The reaction O-H* + SiH2(NMe2)2 → O-SiH2(NMe2)* + HNMe2 (first ligand exchange) on (101)-oriented alpha-cristobalite SiO₂ with a silanol number of 4.9 OH/nm2 (all single silanols) (calculated in a cell of 1.63 square nanometers) was studied in HSE06-D3(BJ)//r²SCAN+rVV10 with a ωB97M-V cluster correction (remark: r2SCAN+rVV10 missed its lab check on barriers; other bonds change too; the saddle may be that of another motion), where its Ea from an intermediate equals 0.54 eV, its E(TS) − E(separated reactants) equals -0.67 eV, its Ea,rev from an intermediate equals 1.26 eV and its largest energy rise from any state to any later state along the reaction coordinate, including product desorption equals 0.97 eV.
Within rev-vdW-DF2//r²SCAN+rVV10, the reaction C3H7* → H* + C3H6(g) (β-hydride elimination; the group's β H atom goes to the Si atom that bore the alkyl) at the two atoms of one dimer (Si-C3H7 and Si-H) on otherwise H-covered Si(001)-2×1 (2.36 nm² cell) (remark: not checked against measurements) is found to have an activation energy of 3.01 eV and a backward activation energy from the adsorbed product complex of 1.72 eV.
The reaction O-H* + O-AlMe(OiPr)* → (O)2Al(OiPr)* + CH4 (later ligand exchange; following O-H* + AlMe2(OiPr) → O-AlMe(OiPr)* + CH4; the grafted Al is bonded to one O and one OH of the surface) on hydroxylated (0001) surface of hexagonal La₂O₃ with 10.0 OH groups per nm² (cell cross-section 1.20 nm² parallel to the surface) was studied in rev-vdW-DF2//r²SCAN+rVV10 (remark: r2SCAN+rVV10 missed its lab check on barriers; may be largely strain), where its activation energy equals 1.39 eV and its backward barrier from the adsorbed products equals 1.65 eV.
Within rev-vdW-DF2 on r²SCAN+rVV10 geometries, the reaction Nb-O + CH3OH → Nb-OCH3 + H-O of one molecule with one Nb-O bond in a-Nb₂O₅ (bond with the minimum transition-state energy among those sampled) (remark: barely checked against measurements; a learned potential made the glass; probably about 0.2 eV too low, to judge by coupled cluster on molecules; the search is unsure in glasses with a metal; the attacked bond doesn't fully break) is found to have an Ea (from the molecule's lowest state next to the bond) of 0.29 eV.
The etch step (*N)SiF3 + HF(g) + NH3(g) → *NH + NH3(g) + SiF4(g) (HF breaking the last Si-N back bond, with NH3 as the proton's relay; once the site has reacted with 2 HF) on β-phase Si₃N₄ (0001) surface functionalized with fluorine at 6.0 atoms/nm² and NH at 6.0 groups/nm² (computational cell spanning 1.50 nm² in the surface plane) was studied in HSE06-D3(BJ)//r²SCAN+rVV10 with a CCSD(T) cluster correction (remark: r2SCAN+rVV10 missed its lab check on barriers), where its ΔE‡ relative to the adsorbed reactants equals 1.20 eV, its ΔE‡ measured from the separated reactants equals 0.14 eV, its backward barrier from the surface-bound products equals 1.64 eV and its overall activation barrier including desorption (largest uphill energy difference from any state to a later one) equals 1.20 eV.
Within RPBE//r²SCAN+rVV10, the etch step H(g) → H (on its neighbour Si), with the surface's Si-Si parted (the first reaction of H• near the Si-Si back bond of (*GeCl)(*Si)2SiCl) on Si0.5Ge0.5(100)-(2×1), with one Cl on each dimer atom (near the site: one Si atom starts bonded to Si at 2.36, Si at 2.36, Si at 2.39, Ge at 2.41 Å, 1.22 nm² cell) (remark: r2SCAN+rVV10 missed its lab check on barriers; another bond may react more easily; one random arrangement of the alloy; semilocal DFT tends to lower or remove radicals' barriers; the saddle may be that of another motion) is found to have an intrinsic barrier from the adsorbed state of 0.11 eV, an energy of the TS referenced to the separated reactants of 0.19 eV, a reverse reaction barrier of 0.99 eV and a highest overall barrier between any state and a later state on the energy profile of 0.19 eV.
The reaction O-H* + SnCl4 → O-SnCl3* + HCl (first ligand exchange) on a-InGaZnO₄ surface with an areal OH density of 6.9 × 10¹⁴ cm⁻² (calculated in a cell of 1.16 square nanometers) was studied in rev-vdW-DF2//r²SCAN+rVV10 (remark: r2SCAN+rVV10 missed its lab check on barriers; a higher saddle may lie on the way; no saddle was found; one patch of a glass that a learned potential made; other bonds change too), where its barrier height ΔE‡ referenced to the adsorbed reactant state equals 1.19 eV.
The etch step (*Ge)(*GeH)Ge(OH)2 + H2O(g) + H2O(g) → (*Ge)Ge(OH)3 + *GeH2 + H2O(g) (H2O breaking the Ge-Ge chain bond, with a second H2O as the proton's relay; once the site has reacted with 1 H2O) on H/Ge(110) at a coverage of one H on every top-layer Ge atom (computational cell spanning 1.36 nm² in the surface plane) was studied in r²SCAN+rVV10 (remark: this method missed its lab check on barriers; a higher saddle may lie on the way; the saddle covers only a later part of the step), where its ΔE‡ relative to the adsorbed reactants equals 1.84 eV and its ΔE‡ measured from the separated reactants equals 0.82 eV.
The etch step (*C)3Si• + CH3Cl(g) → (*C)3SiCl + CH3(g) (the dangling bond taking Cl from CH3Cl) on 4H-SiC(0001) with a monolayer of H (one on each outermost Si atom) (computational cell spanning 0.98 nm² in the surface plane) was studied in HSE06-D3(BJ)//r²SCAN+rVV10 with a ωB97M-V cluster correction (remark: r2SCAN+rVV10 missed its lab check on barriers; on the hexagonally stacked one of this polytype's two terraces; semilocal DFT tends to lower or remove radicals' barriers), where its ΔE‡ relative to the adsorbed reactants equals 0.23 eV, its ΔE‡ measured from the separated reactants equals 0.02 eV, its backward barrier from the surface-bound products equals 1.45 eV and its overall activation barrier including desorption (largest uphill energy difference from any state to a later one) equals 0.23 eV.
Within HSE06-D3(BJ)//r²SCAN+rVV10, the reaction SiH4(g) + H* → SiH3* + H2(g) (exchange with a surface group; the molecule's H atom bonds to the surface group's H atom, and the rest of the molecule stays on the surface) at a surface P atom on H-covered InP(001)-2×2 (one H on each dimer, 1.39 nm² cell) (remark: not checked against measurements) is found to have a forward reaction barrier from the adsorbed state of 1.40 eV, an apparent barrier referenced to separated reactants of 1.00 eV, a backward barrier from the adsorbed products of 1.26 eV and an overall barrier height, largest energy difference between any state and a later, higher one, counting desorption of 1.40 eV.
Within ωB97M-V//r²SCAN+rVV10, the etch step PF3(g) → F (on 1 Ni) + PF2 (on 1 O), which forms POF2, where the POF2 is held as an anion (PF3 breaking its P-F bond) on bare (100) facet of NiO (simulation cell with a 1.38 nm² cross-section parallel to the surface) (remark: not checked against measurements; no Hubbard U) is found to have an Ea from an intermediate of 1.07 eV, an energy of the TS referenced to the separated reactants of 0.19 eV, a reverse activation barrier relative to an intermediate of 0.74 eV and a highest overall barrier between any state and a later state on the energy profile of 1.07 eV.
Within rev-vdW-DF2//r²SCAN+rVV10, the etch step *WF5 + *F → WF6(g) (the W is an adatom, and takes F from the terrace) on W(110) at a terrace loading of 0.9 F/nm² (simulation cell with a 1.13 nm² cross-section parallel to the surface) (remark: not checked against measurements; a higher saddle may lie on the way; its electronic state is in doubt; the initial surface has a lower form; the path was followed in a higher electronic state; the saddle may be that of another motion) is found to have an activation energy of 1.90 eV.
Within r²SCAN+rVV10, the reaction La-O + H2O → La-OH + H-O of one molecule with one La-O bond in amorphous La2Hf2O7 (at one 2.42 Å bond picked for a low transition state, with the attacked La bonded to 6 O, and the leaving O to 1 Hf and 2 La at angles of 104° and 131° to the bond) (remark: barely checked against measurements; a learned potential made the glass; other bonds change too; probably about 0.2 eV too low, to judge by coupled cluster on molecules; the search is unsure in glasses with a metal; next to no barrier is left with zero-point energy; the attacked bond doesn't fully break) is found to have an Ea (from the molecule's lowest state next to the bond) of 0.08 eV.
Within RPBE//r²SCAN+rVV10, the reaction O-H* + Sb(NMe2)3 → O-Sb(NMe2)2* + HNMe2 (first ligand exchange) on hydroxylated α-Al2O3(0001), with 15.3 bridging OH per nm² (1.37 nm² cell) (remark: r2SCAN+rVV10 missed its lab check on barriers) is found to have a forward reaction barrier from the adsorbed state of 1.05 eV, an apparent barrier referenced to separated reactants of 1.56 eV and a backward barrier from the adsorbed products of 0.28 eV.
The reaction O-H* + Ga(NMe2)3 → O-Ga(NMe2)2* + HNMe2 (first ligand exchange) on hydroxylated (1̄11) surface of monoclinic HfO₂, bearing 2.3 terminal and 2.3 bridging OH groups per square nanometre (cell cross-section 1.31 nm² parallel to the surface) was studied in ωB97M-V//r²SCAN+rVV10 (remark: r2SCAN+rVV10 missed its lab check on barriers; the reference surface relaxed to a lower form; the surface rearranged as it relaxed), where its forward reaction barrier from the adsorbed state equals 0.68 eV, its apparent barrier referenced to separated reactants equals -2.67 eV, its backward barrier from the adsorbed products equals 1.13 eV and its overall barrier height, largest energy difference between any state and a later, higher one, counting desorption equals 0.87 eV.
The ligand transfer F* + HI → I* + HF, which hands I to the added Zr atom (originally bonded to 6 F) on β-ZrF₄(100) slab with one ZrF₄ unit added (simulation cell with a 1.54 nm² cross-section parallel to the surface) was studied in ωB97M-V//r²SCAN+rVV10 (remark: r2SCAN+rVV10 missed its lab check on barriers), where its intrinsic barrier from the adsorbed state equals 0.50 eV, its energy of the TS referenced to the separated reactants equals 0.20 eV, its backward barrier from the adsorbed product state equals 0.28 eV and its maximum energy climb along the path through desorption, from any state to a later one equals 0.75 eV.
Within r²SCAN+rVV10, the etch step *InF + F2(g) → *InF-F + F (on 1 As), where F is shared with In (F2 splitting its F-F bond; once the site has reacted with 1 F2) on bare (110) facet of InAs (simulation cell with a 1.57 nm² cross-section parallel to the surface) (remark: not checked against measurements; a barrierless path may exist; a higher saddle may lie on the way; a lower path may exist; the saddle covers only a later part of the step) is found to have an activation barrier from the start of the path of 0.21 eV and an energy of the TS referenced to the separated reactants of -5.53 eV.
Within ωB97M-V//r²SCAN+rVV10, the etch step *TiF3 + HF(g) → *TiF3-F + H (on 1 O), where F is shared with Ti, Sr and Sr (HF splitting its H-F bond; once the site has reacted with 3 HF) on TiO₂ termination of the clean tetragonal SrTiO₃(001) surface (simulation cell with a 1.21 nm² cross-section parallel to the surface) (remark: not checked against measurements) is found to have an Ea from an intermediate of 0.52 eV and an energy of the TS referenced to the separated reactants of -0.45 eV.
The ligand transfer F* + Al(CH3)2(OCH3) → OCH3* + AlF(CH3)2, which hands OCH3 to a top Zn atom (originally bonded to 4 F and 1 O) on fluorinated wurtzite ZnO(10-10), with 11.9 F per nm² (1.34 nm² cell) was studied in HSE06-D3(BJ)//r²SCAN+rVV10 (remark: r2SCAN+rVV10 missed its lab check on barriers; a higher saddle may lie on the way; a lower path may exist; the surface is metastable, as it has a lower form), where its intrinsic barrier from the adsorbed state equals 1.69 eV and its energy of the TS referenced to the separated reactants equals -0.64 eV.
Within r²SCAN on r²SCAN+rVV10 geometries, the reaction Hf-O + H2 → Hf-H + H-O of one molecule with one Hf-O bond in a-Hf₂Si₂O₅N₂ (one representative bond, d(Hf–O) = 2.11 Å, attacked Hf bound to 4 O + 2 N, leaving O to 1 Si + 2 Hf, angles to the bond at O = 97°, 100°) (remark: barely checked against measurements; a learned potential made the glass; other bonds change too; probably about 0.2 eV too low, to judge by coupled cluster on molecules; the search is unsure in glasses with a metal; includes the molecule's move from another atom, where it may react more easily) is found to have an Ea (from the molecule's lowest state next to the bond) of 2.25 eV.
Within HSE06-D3(BJ)//r²SCAN+rVV10, the reaction CH3* → CH2* + H* (decomposition of an adsorbed fragment; the group's H moves to a surface P atom that is three or more bonds from its site, and its C atom bonds to a surface Ga atom that is two bonds from its site) at two bonded surface atoms (Ga-CH3 and P-H) on otherwise clean GaP(110) surface (calculated in a cell of 1.25 square nanometers) (remark: r2SCAN+rVV10 missed its lab check on barriers) is found to have an activation energy of 3.12 eV and an Ea,rev of 0.89 eV.
The reaction Hf-O + NH3 → Hf-NH2 + H-O of one molecule with one Hf-O bond in a-HfAl₂O₅ (bond with the minimum transition-state energy among those sampled) was studied in PBE0-D3(BJ) on r²SCAN+rVV10 geometries (remark: barely checked against measurements; a learned potential made the glass; probably about 0.2 eV too low, to judge by coupled cluster on molecules; the search is unsure in glasses with a metal; the molecule may have easier ways to react; the attacked bond doesn't fully break; a higher saddle may lie on the way), where its Ea (from the molecule's lowest state next to the bond) equals 0.48 eV.
The reaction Ga(C2H5)2* → GaC2H5* + H* + C2H4(g) (β-hydride elimination; the group's β H atom goes to a surface Ga atom that is three or more bonds from its site) at two bonded surface atoms (Ga-H and As-Ga(C2H5)2) on otherwise clean GaAs(110) (1.35 nm² cell) was studied in r²SCAN+rVV10 (remark: not checked against measurements), where its activation energy equals 1.31 eV, its backward barrier from the adsorbed products equals 0.50 eV and its overall barrier height, largest energy difference between any state and a later, higher one, counting desorption equals 1.45 eV.
Within ωB97M-V//r²SCAN+rVV10, the ligand transfer F* + HfCl4 → Cl* + HfFCl3, which hands Cl to a top La atom (originally bonded to 9 F) on LaF3(0001) (1.33 nm² cell) (remark: r2SCAN+rVV10 missed its lab check on barriers; a higher saddle may lie on the way; a lower path may exist) is found to have an intrinsic barrier from the adsorbed state of 0.58 eV, an energy of the TS referenced to the separated reactants of -1.59 eV, a backward barrier from the adsorbed product state of 0.72 eV and a maximum energy climb along the path through desorption, from any state to a later one of 1.90 eV.